DFT results

At the PBE+D3 level, AlInSbBi [Pmm2, No. 25] (remark: doubtful: it includes the strain energy of another functional's geometry) shows an enthalpy of mixing ΔH_mix from the P4mm end members In₂SbBi and Al₂SbBi of 50.70 meV atom⁻¹.